First-principles data

Ag4IBrCl2 (space group I-4) | r2SCAN+rVV10 | number of 3p electrons per chlorine atom in filled states: 5.6 | centroid of the occupied Cl 3p PDOS (E_VBM = 0): -3.56 eV
Cu3AuZn2 (space group C2/c) | r2SCAN meta-GGA | number of 3d electrons per copper atom in filled states: 9.8 | mean energy of the filled copper 3d states measured from the Fermi level: -3.04 eV | number of 5d electrons per gold atom in filled states: 9.8 | mean energy of the filled gold 5d states measured from the Fermi level: -5.16 eV | number of 3d electrons per zinc atom in filled states: 10 | mean energy of the filled zinc 3d states measured from the Fermi level: -7.71 eV